First-principles data

1. Ba₃O₅Ti(112) [I4/mcm], terminated by a half-occupied layer of Ba over O, from the bulk band edges: HSE06 EA -0.94 eV
2. B₄WY(211) [Pbam], terminated by B4WY over B4WY, from the bulk band edges: HSE06 EA 4.00 eV
3. Cu₃SeTaTe₃(11-20) [R3m], terminated by Te over a half-occupied layer of Cu and CuTaTeSe, from the bulk band edges: r²SCAN+rVV10 EA 3.37 eV
4. CaLaPS [R3m], (10-17) surface, ending in half a plane of Ca over S, from the bulk band edges: r²SCAN+rVV10 EA 2.77 eV
5. ordered ZnSe₀.₂₅S₀.₇₅(110) [P-43m], terminated by Zn₂SeS over Zn₂S₂, from the bulk band edges: HSE06 EA 3.64 eV
6. C20H32CdN4O6S2 [P-1], (110) surface, ending in OH2 over OH2 and CH, from the bulk band edges: HSE06 EA 2.63 eV
7. NbO₂(100) [I4₁/a], terminated by O over O and Nb, from the bulk band edges: HSE06 EA 4.35 eV
8. AgO₈W₂Y(110) [C2/m], terminated by O over O and YAgO₂, from the bulk band edges: HSE06 EA 2.94 eV
9. GeO₈Sr₆(100) [Fm-3m], terminated by O over Sr₄O₂, from the bulk band edges: HSE06 EA 1.17 eV
10. CF₂La₂(0001) [P-3m1], terminated by F over La, from the bulk band edges: HSE06 EA 2.26 eV
11. O₃RuSr(20-1) [Cm], terminated by SrO over 2 O, from the bulk band edges: HSE06 EA 3.80 eV
12. O₆Ti₂Zr(010) [Cm], terminated by O6Ti2Zr over O6Ti2Zr, from the bulk band edges: HSE06 EA 3.09 eV
13. Cr2XeF10 [P-1], (100) surface, ending in F over XeF, from the bulk band edges: r²SCAN+U+rVV10 EA 7.04 eV
14. Mn₂Na₁₄O₉(10-10) [P-3], terminated by Na over NaO, from the bulk band edges: r²SCAN+U EA 1.65 eV
15. Ag₂AlGaS₄(101) [I-4], terminated by S over Ga, from the bulk band edges: HSE06 EA 4.08 eV
16. BiS₃Sc(10-2) [P2₁/m], terminated by S (out of ScS) over BiS, Sc (out of ScS) and S, from the bulk band edges: HSE06 EA 4.53 eV
17. O₅Ta₂(110) [Pmmn], terminated by O over TaO, from the bulk band edges: HSE06 EA 3.81 eV [experiment: O5Ta2 (phase not stated): electron affinity = 3.3 eV]
18. InS₃Si(0001) [P-31m], terminated by 3 S over Si, from the bulk band edges: r²SCAN+rVV10 EA 4.76 eV
19. Bi₂Cs₂MnS₅(100) [Pnma], terminated by Cs over Cs and S, from the bulk band edges: r²SCAN+rVV10 EA 0.66 eV
20. AgF₄OV(100) [P2₁/c], terminated by F (out of VF) over 2 F, V (out of VF) and AgO, from the bulk band edges: r2SCAN EA 6.33 eV
21. LaO₄Ta(110) [C2/c], terminated by LaO over O, from the bulk band edges: r2SCAN EA 0.49 eV
22. CuInMg₂Se₄(001) [Cm], terminated by Mg over Se, from the bulk band edges: HSE06 EA 3.92 eV
23. C₅H₁₀CuO₆(001) [P2₁], terminated by O over 2 H, from the bulk band edges: HSE06 EA 3.50 eV
24. AlLa₂S₆Sc(10-1) [P2₁/c], terminated by S over S and S, from the bulk band edges: HSE06 EA 3.48 eV